Calculated properties

formula & symmetry & system & theory & result \\
\hline
cubic CoFeIrSi & #216 & - & MACE-MPA-0 (machine-learned potential) & bulk modulus B 245 GPa \\
hexagonal Mg$_2$O$_8$Ti$_3$ & #186 & +1.5% [0001] uniaxial strain, lateral dimensions fixed & DFT-PBEsol & E$_{strain}$ 1.224 meV/atom; applied uniaxial stress (σ > 0 for tension) 2.521 GPa \\
rhombohedral AlCdInO$_4$ & #160 & - & DFT (LDA) & mean atomic volume 11.9 Å3/atom \\
orthorhombic ordered Hf$_{0.5}$Ti$_{0.5}$Ge & #38 & - & DFT-PBEsol & distance from Ti to its farthest first-shell neighbor 3.083 Å \\
hexagonal tungsten disulfide (WS$_2$) & #194 & uniaxially strained by -1% along [11$\bar{2}$0] & PBE+D3(BJ) & softest optical mode frequency at q = 0 (negative if unstable) 29.26 cm⁻¹ \\
orthorhombic FeGeSn & #46 & ferromagnetic (110) planes stacked antiferromagnetically & DFT-r2SCAN & DOS within ~0.4 eV of E$_F$ 0.589 states/eV per atom; highest spin moment of any atom 2.152 μ_B \\
Al4Te2SeS & P3m1 & +1.6% biaxial strain in the (0001) plane, other dimensions held & DFT-PBEsol & calculated band-gap energy 0.80 eV \\
LaRbS2 & R-3m, rhombohedral & - & DFT-PBE & hole effective mass (harmonic mean over directions) 0.778 m_0 \\
monoclinic Co$_2$IrSi$_4$Ti & #6 & at a pressure of 4 GPa & DFT-PBEsol & distance from Ti to its farthest first-shell neighbor 2.775 Å; volume change -1.957 % \\
orthorhombic manganese selenide (MnSe) & #36 & uniaxially strained by +2% along [010] & DFT-PBEsol & net magnetic moment μ 0.00 μ_B/atom \\
rhombohedral ordered InSe$_{0.5}$S$_{0.5}$ & #160 & - & r²SCAN+rVV10 & mean atomic volume 27.9 Å3/atom \\
orthorhombic ordered Mg$_{0.8}$Zn$_{0.2}$O & #71 & - & DFT (LDA) & bulk modulus B 182 GPa \\